Formula & Space group & Case & Theory & Remark & Emission linewidth at 0 K for hole capture by the -1 charge state [eV] \\
\hline
monoclinic hafnium oxide & P2_1/c, #14 & hydrogen at an interstitial site (H_i), spin state with total moment 1 μB for defect charge 0 and 0 μB for defect charge -1 & HISS & one charge is never the lowest (negative U); one vibration describes it poorly; the host also self-traps holes; such values missed their lab check & 0.59 \\